First-principles data

delafossite CuInO2 (R-3m), at 3 GPa
functional: HSEsol
calculated smallest valence-to-conduction band gap at the same k-point: 2.732 eV